formula & space group & system & theory & remark & result \\
\hline
C6 Cl8 O4 & P-1, No. 2 & at 3 GPa & HSE06+D3 & - & volume 16.2 Å³ per atom \\
I4 Rb2 S1 & I4/mmm, No. 139 & - & DFT (PBEsol) & - & bulk modulus 9 GPa \\
Fr2 H4 Ni1 & I4/mmm, No. 139 & in the unit cell of Fr2PtH4 & M06-SX & - & calculated band gap 2.76 eV \\
Ge3 Sc1 & Cmcm, No. 63 & - & SOGGA & doubtful: it includes the strain energy of another functional's geometry & formation energy -0.51 eV per atom \\
As1 B3 Ga2 N4 & Imm2, No. 44 & - & r²SCAN+D3(BJ) & - & density of states within about 0.2 eV of the Fermi level 0.122 states/eV per atom \\
Al1 Ni2 Pt3 & Cmmm, No. 65 & - & EAM (force field) & - & shear modulus (Hill average) 54.81 GPa; Young's modulus (Hill average) 150.8 GPa; Poisson's ratio (Hill average) 0.376; longitudinal speed of sound in a polycrystal 4.279 km/s; transverse speed of sound in a polycrystal 1.910 km/s; elastic Debye temperature 269.9 K \\
Bi1 Co1 Rh2 & I4/mmm, No. 139 & spiral order, spins rotating in 120° steps & hybrid DFT (HSE06) & - & calculated band gap 0.00 eV \\
Al1 In1 Mg1 Se4 & I-4, No. 82 & - & CAM-B3LYP & - & calculated band gap 5.45 eV \\